First-principles data

trigonal Al2LuYO6 [P-3m1, trigonal] (under uniaxial strain of +1.2% in the [0001] direction) was studied in DFT (r2SCAN), where its cell length a equals 3.398 Å, its c-axis lattice parameter equals 11.57 Å, its ρ_calc equals 5.937 g/cc, its average distance from each atom to its closest neighbor equals 1.934 Å, its shortest Al–neighbor distance in the first coordination shell equals 1.824 Å and its maximum first-shell bond length around aluminum equals 1.962 Å.